DFT results

## (Ga, Ta) co-doped monoclinic ZrO2 (P21/c) with 12.5% Ga and 12.5% Ta on the cation sites, no applied stress, one SQS realization with cell contents Zr24Ga4Ta4O64
r²SCAN+rVV10 results
density: 6.395 g/cm³
effective polar phonon frequency: 337 cm-1

## Ge(100)-(2×1), with one SH and one H on each dimer, and every SH on the same side of the row, recoil ejection of Ge(SH) from the surface, COM kick to Ge(SH) along the outward normal, 3 Ge-Ge bonds to slab, group's Ge at depth 2.38 Å from topmost atom, A_cell = 1.28 nm², T = 0 K
RPBE on r²SCAN geometries results
remark: the same calculation in r2SCAN missed its lab check on differences between elements' cohesive energies
frozen-atom removal energy (to take neutral Ge(SH) far away with every atom frozen): 3.95 eV

## bixbyite In2O3, La interstitial (La_i), in the lowest-lying minimum on its diffusion path
GGA-PBEsol results
remark: not checked against measurements
lowest principal value of the elastic dipole (positive if it expands the crystal) (charge +3, Fermi level at the valence band top): 21.3 eV
middle principal value of the elastic dipole (positive if it expands the crystal) (charge +3, Fermi level at the valence band top): 22.5 eV
highest principal value of the elastic dipole (positive if it expands the crystal) (charge +3, Fermi level at the valence band top): 22.5 eV

## (010)-oriented monoclinic HfO2 between two (001)-oriented TiN electrodes, O atom (bonded to 1 Hf at 1.94 Å, 1 Ti at 2.00 Å and 1 Y at 2.10 Å; bonded to the added Y; 1.9 Å into the monoclinic HfO2(010) from the electrode's outer plane) at Y on Hf's site (2.8 Å into the monoclinic HfO2(010) from the electrode's outer plane) in a stack
PBEsol ΔSCF on r²SCAN geometries results
remark: atoms' shifts narrowly missed their lab check; one small model of the interface; the stack has a lower, rebuilt form; the oxide's binding energies are probably too high
core-level O 1s binding energy (from the Fermi level, calibrated to one measured line): 530.49 eV

## PO⁺ formation from gas-phase POI (e⁻ + POI → PO⁺ + I + 2e⁻)
B2GP-PLYP-D3(BJ)//ωB97X-D3(BJ) results
remark: not checked against measurements
thermochemical threshold energy at 0 K: 10.67 eV

## fluorosilicate glass (SiOF) with 7 atomic percent fluorine (model composition Si36F8O68), reaction Si-O + H2 → Si-H + H-O of one molecule with one Si-O bond, one Si–O–Si linkage of 122° picked for low TS energy, reacting bond 1.62 Å, with 1 F and 3 O on the attacked Si and 2 Si on the leaving O
r²SCAN+rVV10 results
remark: barely checked against measurements; the glass is a bond-switching model; probably about 0.2 eV too low, to judge by coupled cluster on molecules
transition-state energy (relative to the free gas and the empty glass): 2.26 eV
activation barrier (from the molecule's lowest state beside the bond): 2.32 eV

## the reaction CHCHCHCH(CH)O* → CHCHCHCH(C)O* + H* on Mo(111)
rev-vdW-DF2 results
C-H distance in the transition state (breaking bond): 1.52 Å
magnitude of the transition state's imaginary frequency (rigid slab): 822 cm-1
net Bader charge on the adsorbate in the transition state: -2.44 e
zero-point correction to the forward barrier: -0.09 eV

## O3/C54-TiSi2(001) adsorption system with a bare substrate, coverage 0.64 per nm², reacted: split into 3 × O (on Si and Ti), 2 O-O bonds opened
optB88-vdW results
remark: not checked against measurements; may include a relaxation of the slab itself; the thin slab distorts; the surface is metastable, as it has a lower form
reactive adsorption energy from the gas (negative if exothermic): -14.41 eV